First-principles data

compound; space group; case; method; remark; result
Ba1 Cu1 Sc1 Se1 Te2; Cmcm, #63; Cr replacing Sc; r2SCAN+rVV10 with HSE06 band edges; -; "zero-phonon transition energy for hole capture by the q = -1 defect 0.77 eV; reorganisation energy λ for hole capture by a centre of charge -1 0.34 eV; mean phonon energy of the q → q + 1 hole-capture transition with q = -1 17 meV; lower limit of the Huang-Rhys parameter for hole capture at q = -1 19.4; classical nonradiative hole-trapping barrier (defect charge -1 before capture) 0.14 eV; peak emission energy E_em for hole capture at charge -1 (if radiative) 0.44 eV"
As2 Ca1(100) slab; P2_1/m, #11; Ca termination above As; DFT (r2SCAN); -; surface energy 0.65 J/m^2
1T-HfS2; P-3m1; interstitial Li, in the growth that favours it most; r2SCAN+rVV10 with HSE06 band edges; -; energy of defect formation with the Fermi level at the gap centre -0.74 eV
Se6 Sn2 Te1(20-1) slab; C2/m, #12; 3 Se termination above Sn2Te, from the bulk band edges; hybrid DFT (HSE06); -; ionization potential (IP) 5.74 eV
clinoenstatite (MgSiO3); P21/c; Ni on Mg's site, site 4e at 0.25 0.65 0.47; r2SCAN with HSE06 band edges; further charges may be stable; free-to-bound emission linewidth at 300 K (electron capture in charge state +1) 0.78 eV
titanium nitride; -; diffusion of the As_N-V_N complex; DFT (r2SCAN); -; "ΔE_m for 3D migration 3.55 eV; highest TS energy among impurity hops 3.29 eV"
chalcopyrite Ga0.5Al0.5As; I-42d, #122; As antisite on the Al site; r2SCAN with HSE06 band edges; further charges may be stable; "(2+/+) CTL above the VBM 0.47 eV; (2+/+) CTL below the CBM 1.61 eV; (+/0) CTL above the VBM 0.92 eV; (+/0) CTL below the CBM 1.16 eV; (0/2-) CTL above the VBM 2.02 eV; (0/2-) CTL below the CBM 0.06 eV"
Mo0.85Ru0.15S2; R3m, #160; random substitutional alloy; r2SCAN+rVV10; -; "ΔE_mix 17.0 meV/atom; solid-solution interaction parameter W 0.400 eV per shared site; ρ 4.94 g/cm³; volume expansion relative to Vegard's rule 0.4 %"
β-BaV2(P2O7)2(010) slab; -; a half layer of Ba termination above O; r2SCAN+U; -; change in distance of the outermost Ba atoms from the slab midplane on relaxation -0.20 Å
sinoite (disilicon dinitride oxide); -; Nb replacing Si; r2SCAN with HSE06 band edges; -; "unpaired electron number in the q = +1 state 0.00; unpaired electron number in the q = 0 state 1; unpaired electron number in the q = -1 state 2; unpaired electron number in the q = -2 state 1; unpaired electron number in the q = -3 state 0.00"
BaNb0.5Sn0.5O3; Pm-3m, #221; random substitutional alloy; DFT (r2SCAN); -; average magnitude of the local Nb spin moment (atomic spheres) 0.38 μ_B
cadmium telluride; -; Fe interstitial migration, q = +2, unpaired electrons: 4; DFT (r2SCAN); The search reached its limit of time before it had tried every likely hop, so a lower path is likelier than usual; ΔE_m for 3D migration 0.59 eV
Mg0.125Zn0.875SiN2; Pna2_1, #33; random substitutional alloy; DFT (r2SCAN); -; "ΔE_mix -0.4 meV/atom; solid-solution interaction parameter W -0.016 eV per shared site; ρ 4.68 g/cm³; volume expansion relative to Vegard's rule 0.0 %"
In3AlSb4; P-43m; Al vacancy, in the growth that favours it most; r2SCAN+rVV10 with HSE06 band edges; -; energy of defect formation with the Fermi level at the gap centre 2.18 eV
Hf2Te3; R-3; -; r2SCAN+rVV10; -; enthalpy of formation -0.91 eV atom⁻¹
Cu2Cd0.917Zn0.083GeSe4; I-42m, #121; random substitutional alloy; DFT (r2SCAN); -; "ΔE_mix 0.5 meV/atom; solid-solution interaction parameter W 0.055 eV per shared site; ρ 5.64 g/cm³; volume expansion relative to Vegard's rule 0.0 %"